First-principles data

EV93 run on Cd5ZnSe5Te (P3), As substituting for Se (site 2 of 3), 1 in 15 finished: M_tot per cell = 0.953 μ_B, max. atomic spin moment ms = 0.197 μ_B
r²SCAN run on Al2 As1 In2 P3 (Cmm2), neutral arsenic-site vacancy, 32-atom supercell finished: M_tot per cell = 1 μ_B, max. atomic spin moment ms = 0.111 μ_B